DFT results

crystal & symmetry & case & functional & remark & result \\
\hline
ordered Mg$_{0.5}$Cd$_{0.5}$O & #160 & - & DFT-r2SCAN & signs depend on the cell's orientation & d$_{15}$ 15.4 pC/N; d$_{22}$ 5.5 pC/N; d$_{31}$ 3.9 pC/N; d$_{33}$ -6.3 pC/N \\
Ba$_{2}$Cu$_{2}$P$_{2}$Te$_{2}$O$_{13}$ & #15 & at 300 K & DFT-r2SCAN & - & κ$_{ph}$ 1.3 W/m-K; isotopically pure κ$_{ph}$ 1.3 W/m-K; lattice thermal conductivity at a grain size of 100 nm 1.2 W/m-K; lattice heat diffusivity 0.59 mm²/s; isochoric volumetric heat capacity 2.17 MJ/(m³ K); heat-capacity-weighted mean anharmonic linewidth relative to frequency (%) 3.7 \\
γ-Ca$_{2}$GeO$_{4}$ & - & - & DFT-r2SCAN & - & slope of ω(P) for the highest-energy phonon 6.2 cm-1/GPa; γ$_{i}$ of the highest-frequency mode 0.76; minimum mode Grüneisen parameter γ$_{min}$ (ω ≥ 50 cm-1) -1.3; incompressibility 92 GPa \\
BaMgO$_{2}$ & #152 & at 600 K & DFT-r2SCAN & - & intragrain lattice thermal conductivity along a for a grain size of 100 nm 1.8 W/m-K; lattice thermal conductivity κ$_{L}$ of an individual 100 nm crystallite along the b axis 1.8 W/m-K; lattice thermal conductivity κ$_{L}$ of an individual 100 nm crystallite along the c axis 1.9 W/m-K \\